At the TPSSh level, Mg2AgAuIn2Te6 (P1) (remark: doubtful: it includes the strain energy of another functional's geometry) shows an energy of mixing from MgAgInTe3 and MgAuInTe3 in the Cm structure of 0.738 meV/atom.